In₃O₄ in Fd3̄m, #227 by r2SCAN meta-GGA -> shear modulus 36 GPa, modulus of elasticity in tension 100 GPa
CaMo2O4 in Fd-3m by r2SCAN+U -> shear modulus 25 GPa, modulus of elasticity in tension 72 GPa
CdGeAsP in I2₁2₁2₁, #24 by r2SCAN+rVV10 -> shear modulus 34 GPa, modulus of elasticity in tension 89 GPa
CuIn2AsSe2 in I-4m2 by r2SCAN+rVV10 -> shear modulus 24 GPa, modulus of elasticity in tension 65 GPa
LiSnP in P6₃mc, #186 by r2SCAN meta-GGA -> shear modulus 18 GPa, modulus of elasticity in tension 46 GPa
Bi₂HgO₄ in C2/m, #12 by r2SCAN meta-GGA -> shear modulus 17 GPa, modulus of elasticity in tension 43 GPa
Cu₈In in P3̄1m, #162 by r2SCAN meta-GGA -> shear modulus 42 GPa, modulus of elasticity in tension 116 GPa
Sr₃Al₃N₅ in P1̄, #2 by r2SCAN meta-GGA -> shear modulus 57 GPa, modulus of elasticity in tension 147 GPa
Fe₄Co₃ in R3̄m, #166 by r2SCAN meta-GGA -> shear modulus 107 GPa, modulus of elasticity in tension 273 GPa
Ba4Cu2O7 in P21/c by r2SCAN+U -> shear modulus 42 GPa, modulus of elasticity in tension 110 GPa
Gd2Mo4O15 in P-1 by r2SCAN+U -> shear modulus 33 GPa, modulus of elasticity in tension 84 GPa
Y₁₀In₃Bi₃ in P6̄2m, #189 by r2SCAN+rVV10 -> shear modulus 43 GPa, modulus of elasticity in tension 106 GPa
Zr₃WN₆ in Cmc2₁, #36 by r2SCAN+rVV10 -> shear modulus 84 GPa, modulus of elasticity in tension 219 GPa
Y₄Cu₂AuSb₈ in P4̄m2, #115 by r2SCAN+rVV10 -> shear modulus 31 GPa, modulus of elasticity in tension 83 GPa
huebnerite MnWO₄ by r2SCAN+rVV10 -> shear modulus 60 GPa, modulus of elasticity in tension 158 GPa
Hf₃O₃N₂ in Cmcm, #63 by r2SCAN meta-GGA -> shear modulus 83 GPa, modulus of elasticity in tension 218 GPa